Simulation summary

formula	space group	case	experiment	theory	remark	computed band gap [eV]
PbS	P6$_{3}$/mmc	-	PbS (phase not stated): band gap = 0.41 eV (bulk value)	PBE0	doubtful: the run may have ended in a false, metastable or unconverged electronic or spin state	0.2
BiSb	R3m	+4.5% biaxial strain in the (11-20) plane	-	GGA-PBEsol	-	0.0